Simulation summary

MnCN2 [P-6m2] / DFT-HSE06 / max. atomic spin moment m_s 4.507 Bohr magnetons
Ni3Fe [I4/mmm] / SevenNet-l3i5 (machine-learned potential) / B_0 161 GPa